We ran RPBE//rev-vdW-DF2 on Mo(321) with adsorbed CHCCH (remark: the same calculation in rev-vdW-DF2 missed its lab check) and found that its E$_{f}$ (vs. CH$_{4}$(g), H$_{2}$(g)) is 3.13 eV.
When CH3NC(CH2)NCH2 adsorbed on Ru(10-11) is calculated with RPBE//rev-vdW-DF2 (remark: the same calculation in rev-vdW-DF2 missed its lab check), the formation energy relative to CH$_{4}$(g), NH$_{3}$(g) and H$_{2}$(g) is 5.51 eV.
We ran DFT-r2SCAN on interstitial O in amorphous InGaZnO4 (at a site where it rests at charge 0 as a peroxide ion, with O bonded to Zn at 1.97 Å, Zn at 2.02 Å, In at 2.52 Å, and O bonded to Ga at 1.92 Å, In at 2.23 Å, Fermi level at the conduction band minimum, against ½O2) (remark: a learned potential made the glass; not checked against measurements, and a related check on crystals missed; a single hole may be bound too weakly; one site in one model; a lower form of another sort isn't counted) and found that its formation energy of the defect in the -1 charge state is 0.39 eV.